Simulation summary

Within r2SCAN+D3(BJ), Se_F (site 5 of 6) in triclinic As2AuF12 (No. 2) (1 in 24) is found to have a substitutional energy of 2.6 eV.
Zn_Pt in A15 PtTi3 (1 in 8) was studied in DFT-HSE06, where its substitutional energy equals 2.3 eV.
Ag_In (5-fold site) in orthorhombic Ba2GaIn3Mg4 (No. 21) (1 in 9) was studied in r2SCAN+D3(BJ)-ATM, where its substitutional energy equals 0.5 eV.
Within PET-OMAD-S (machine-learned potential), Cd substituting for Ga (11-fold site) in CoGa2 (P21/m) (1 in 24) is found to have a substitutional energy of 0.8 eV.
Within DFT-PBEsol, La_Ca (site 2 of 3) in orthorhombic ordered Sr0.375Ca0.625 (No. 65) (1 in 20) is found to have a substitutional energy of 0.6 eV.
Within optPBE-vdW, Ge substituting for Al in MnAlF5 (Cmcm) (1 in 6) (remark: doubtful: it includes the strain energy of another functional's geometry) is found to have a substitutional energy of 6.8 eV.
Al_Si in monoclinic AsS2Sc4Si (No. 10) (1 in 4) was studied in DFT-PBEsol, where its substitutional energy equals 1.6 eV.
Sr_Cd in zinc blende cadmium sulfide (No. 216) (1 in 16) was studied in PET-OMat-S (machine-learned potential), where its substitutional energy equals -2.3 eV.
Within r2SCAN+SOC, Cu_Au (14-fold site) in monoclinic Au8CaNi4 (No. 12) (1 in 16) (remark: doubtful: it includes the strain energy of another functional's geometry) is found to have a substitutional energy of 0.3 eV.
Ga_Zn (next to 3 Se and 1 Te) in monoclinic ordered ZnSe0.8Te0.2 (No. 8) (1 in 15) was studied in MACE-MPA-0 (machine-learned potential), where its substitutional energy equals 0.7 eV.
Within MACE-MPA-0 (machine-learned potential), Sn substituting for Mg in Ca4MgAg5 (P4/mmm) (1 in 4) is found to have a substitutional energy of 0.1 eV.
Within r2SCAN+SOC, As substituting for Ge in Ru4GeSi3 (P4/mmm) (1 in 4) is found to have a substitutional energy of 0.8 eV.
Within SevenNet-l3i5 (machine-learned potential), In_Si (next to 4 Ge, 5 Si, 3 Ta and 2 Ti) in monoclinic Ge3Si5Ta2Ti2 (No. 5) (1 in 10) is found to have a substitutional energy of 1.4 eV.
Sb_Se in rhombohedral CdHg3SeTe3 (No. 160) (1 in 4) was studied in DFT (LDA) (remark: doubtful: it includes the strain energy of another functional's geometry), where its substitutional energy equals 0.9 eV.
Within TPSS, In substituting for Al in V3Al (Pm-3n) (1 in 8) (remark: doubtful: it includes the strain energy of another functional's geometry) is found to have a substitutional energy of 0.9 eV.
Sc_Al (6-fold site) in trigonal Al3Pt2 (No. 164) (1 in 18) was studied in DFT-HSE06, where its substitutional energy equals 0.2 eV.
Within DFT-r2SCAN, Al_Sn (site 1 of 2) in trigonal MgPbS3Sn (No. 156) (1 in 8) is found to have a substitutional energy of -0.9 eV.
F_N (site 1 of 3) in rhombohedral C2CrN3Ti4 (No. 160) (1 in 12) was studied in r2SCAN+rVV10 (remark: doubtful: it includes the strain energy of another functional's geometry), where its substitutional energy equals -0.4 eV.
Within r2SCAN+SOC, In_Nb in hexagonal Nb3Te4 (No. 176) (1 in 18) (remark: doubtful: it includes the strain energy of another functional's geometry) is found to have a substitutional energy of 1.9 eV.
Cu substituting for Pd (12-fold site) in YPd5Si (P4/mmm) (1 in 20) was studied in rMS-RPBEl (remark: doubtful: it includes the strain energy of another functional's geometry), where its substitutional energy equals 1.1 eV.
Within DFT-PBEsol, Ag_Rh in tetragonal Rh2ScSi2 (No. 139) (1 in 10) is found to have a substitutional energy of 2.3 eV.
Within DFT-HSE06, Zr_In in 3R-silver indium oxide (1 in 7) is found to have a substitutional energy of -4.4 eV.
S substituting for Se (site 1 of 4) in Pt5Se8Te2 (P-1) (1 in 16) was studied in DFT-r2SCAN (remark: doubtful: it includes the strain energy of another functional's geometry), where its substitutional energy equals 0.0 eV.
Within DFT (LDA), Pd_Pt (next to 12 Pt) in cubic MgPt7 (No. 225) (1 in 28) (remark: doubtful: it includes the strain energy of another functional's geometry) is found to have a substitutional energy of 0.0 eV.
Nb substituting for Sr (10-fold site) in Sr3V2O8 (R-3m) (1 in 6) was studied in mBEEF (remark: doubtful: it includes the strain energy of another functional's geometry), where its substitutional energy equals 6.1 eV.
Within DFT-PBEsol, a vanadium substitutional on Mo (next to 1 Mo, 3 Ta and 4 W) in trigonal Mo4Ta2W3 (No. 164) (1 in 16) is found to have a substitutional energy of 0.0 eV.
Within DFT-HSE06, Hf_La in trigonal CaF6LaNa (No. 143) (1 in 6) (remark: doubtful: the cell isn't fully relaxed) is found to have a substitutional energy of 5.0 eV.
Si_Ga in cubic CCo3Ga (No. 221) (1 in 7) was studied in DFT-HSE06, where its substitutional energy equals -0.1 eV.
Within DFT-r2SCAN, Si substituting for As in ScZr2As (Cmcm) (1 in 6) is found to have a substitutional energy of 1.1 eV.
Mn_V in hexagonal ordered VCl1.5Br1.5 (No. 189) (1 in 6) was studied in r2SCAN+D3(BJ), where its substitutional energy equals 1.0 eV.
Within r2SCAN+SOC, P_Se (site 1 of 3) in orthorhombic Cu3SbSe4 (No. 31) (1 in 16) (remark: doubtful: it includes the strain energy of another functional's geometry) is found to have a substitutional energy of 0.6 eV.
W substituting for Nb (site 1 of 2) in Ti3Nb2VN6 (Pmm2) (1 in 8) was studied in DFT-r2SCAN, where its substitutional energy equals 1.2 eV.